Computed values

Mn5Si3-type Y₅Si₃ | r²SCAN+SOC | DOS within ~0.4 eV of EF: 0.559 states/eV per atom
Nb2RhCo2 (space group P4/mbm) | rev-vdW-DF2 | DOS within ~0.4 eV of EF: 0.884 states/eV per atom
Al₄GaAg₃La₂ (space group #115), v_{Al} (q = 0) (site 3 of 3), 30-atom host supercell | PBEsol | DOS within ~0.4 eV of EF: 0.568 states/eV per atom
Sn₂PN₃ (space group #4) | WC (remark: doubtful: it includes the strain energy of another functional's geometry) | ΔEf: 0.19 eV/atom
Hf₂CN₄ (space group #164), Zr_{Hf}, 1 out of 8 | WC | calculated largest energy gap near the Fermi level: 2.302 eV | calculated energy gap between occupied and unoccupied states: 2.302 eV
Ga₄P₃As (space group #6), S_{P} (site 5 of 6), 1 out of 12 | LDA (remark: doubtful: it includes the strain energy of another functional's geometry) | substitution energy: 0.26 eV
ZnTi₃N (space group #194), O_{N}, 1 out of 6 | HSE06 | substitution energy: -1.50 eV
Na₃AsSe₃ (space group #161), Sn_{As}, 1 out of 4 | PBE0 | calculated energy gap between occupied and unoccupied states: 1.638 eV | net spin magnetic moment per cell: 1 μ_B | largest atomic spin magnetic moment: 0.281 μ_B
MoW₉Ta₂ (space group #164), (10-10)-oriented surface, t_film = 7.8 Å | HSE06 | DOS within ~0.2 eV of EF: 0.505 states/eV per atom
NaIrPb2O6 (space group R3) | HSE06 | DOS within ~0.4 eV of EF: 0.317 states/eV per atom
Al₆FeSi₂ (space group #189) | PBEsol+SOC | DOS within ~0.2 eV of EF: 0.320 states/eV per atom
Cd3S2Se (space group P63mc), (10-10) surface, 3.6 Å film | r2SCAN | electron affinity (EA): 3.61 eV